Simulation summary

Compound  Symmetry  Theory  net magnetic moment μ [Bohr magnetons per atom]
triclinic Ag18PdN6Se5O18  P1  r2SCAN  0.00